Computed values

formula & symmetry & system & method & remark & result \\
\hline
zinc-blende GaAs & F-43m & Au on Ga's site & r2SCAN with HSE06 band edges & spin-orbit coupling matters here, and is left out; less sure for a partly filled d or f shell & (-/2-) CTL above the VBM 0.88 eV; (-/2-) CTL below the CBM 0.48 eV \\
ZrSiO4 & I41/amd & Er on Zr's site & r2SCAN with HSE06 band edges + a polaron self-interaction correction & the host's gap may be too narrow; this method missed its lab check; 4f levels left out & (0/-) CTL above the VBM 0.82 eV; (0/-) CTL below the CBM 5.62 eV \\
ZnInGaO4 & R3m & interstitial Fe & r2SCAN with HSE06 band edges & a lower state may be missing; less sure for a partly filled d or f shell; the host's gap may be too narrow & (2+/+) CTL above the VBM 2.91 eV; (2+/+) CTL below the CBM 0.12 eV \\
substitutional Ru on the Pd site in a freestanding pentagonal PdSe₂ monolayer & - & - & r2SCAN+rVV10 & such values missed their lab check & (+/0) CTL above the VBM -0.29 eV; (+/0) CTL below the CBM 1.90 eV; defect level ε(+1/0) with respect to the vacuum level -5.91 eV; (0/-) CTL above the VBM 1.17 eV; (0/-) CTL below the CBM 0.44 eV; defect level ε(0/-1) with respect to the vacuum level -4.44 eV \\
diamond cubic Si & Fd-3m & Al on Si's site next to Au on Si's site, net spin 1 μB at charge +1 and 2 μB at charge 0 & HISS & the spin is unsure; this method missed its lab check & (+/0) CTL above the VBM 0.19 eV; (+/0) CTL below the CBM 1.23 eV \\
β-trisilicon tetranitride & - & Sc at the Si position & HSE06 & less sure for a partly filled d or f shell; the host's gap may be too narrow; not checked against measurements & (0/-) CTL above the VBM 0.58 eV; (0/-) CTL below the CBM 5.18 eV \\
zinc-blende InP & F-43m & Sn on In's site & HSE06 + a hydrogenic model with r2SCAN's band mass & this method missed its lab check & (+/0) CTL above the VBM 1.42 eV; (+/0) CTL below the CBM 0.00 eV \\
1T-SnS₂ (monolayer, free-standing), defect: Cl adatom & - & - & r2SCAN+rVV10 & one charge is never the lowest in HSE06 (negative U); such values missed their lab check & (+/0) CTL above the VBM 1.25 eV; (+/0) CTL below the CBM 0.70 eV; defect level ε(+1/0) with respect to the vacuum level -5.86 eV; (0/-) CTL above the VBM 1.39 eV; (0/-) CTL below the CBM 0.56 eV; defect level ε(0/-1) with respect to the vacuum level -5.72 eV \\
2H-WS2 & P63/mmc & Er on W's site & DD-RSH-CAM & the carriers may be the host's own; this method missed its lab check; 4f levels left out & (-/2-) CTL above the VBM 0.97 eV; (-/2-) CTL below the CBM 0.65 eV \\
monoclinic hafnium dioxide & - & Cr at the Hf position, M_tot = 2 μ_B at q = 0, M_tot = 3 μ_B at q = -1 & DD-r2SCAN & - & (0/-) CTL above the VBM 1.64 eV; (0/-) CTL below the CBM 4.94 eV \\
3R-indium(II) selenide & - & Sn at the Se position, Wyckoff 3a site, 3-fold coordinated by In, mean neighbour distance 2.65 Å & HSE06 & a charge may not be stable & (-/2-) CTL above the VBM 1.13 eV; (-/2-) CTL below the CBM 0.03 eV \\
an adatom of Si on free-standing monolayer 2H-MoSe2 & - & - & rev-vdW-DF2 & the same atoms are lower as another defect; such values missed their lab check & (+/0) CTL above the VBM 0.72 eV; (+/0) CTL below the CBM 0.78 eV; defect level ε(+1/0) with respect to the vacuum level -4.82 eV; (0/-) CTL above the VBM 1.68 eV; (0/-) CTL below the CBM -0.18 eV; defect level ε(0/-1) with respect to the vacuum level -3.86 eV \\
rutile titanium(IV) oxide & P4₂/mnm, no. 136 & Mn at the Ti position & HSE06 & less sure for a partly filled d or f shell; a charge may not be stable; a lower state may be missing; the host's gap is unsure; this method missed its lab check & (3+/2+) CTL above the VBM 0.12 eV; (3+/2+) CTL below the CBM 3.29 eV \\
CaF2 & Fm-3m & interstitial Ti & G₀W₀@r2SCAN + r2SCAN relaxation energies & a lower state may be missing; less sure for a partly filled d or f shell; the host's gap may be too narrow; not converged with the cell's size; not checked against measurements & (+/0) CTL above the VBM 10.46 eV \\
2H-MoS2 & P63/mmc & interstitial Co & DD-RSH-CAM & a lower state may be missing; less sure for a partly filled d or f shell; this method missed its lab check & (2+/+) CTL above the VBM 0.65 eV; (2+/+) CTL below the CBM 0.81 eV \\
sinoite (disilicon dinitride oxide) & - & interstitial W atom & HSE06 & a lower state may be missing; spin-orbit coupling matters here, and is left out; less sure for a partly filled d or f shell; the host's gap may be too narrow; this method missed its lab check & (3+/2+) CTL above the VBM 1.43 eV; (3+/2+) CTL below the CBM 5.16 eV; (0/-) CTL above the VBM 4.19 eV; (0/-) CTL below the CBM 2.41 eV \\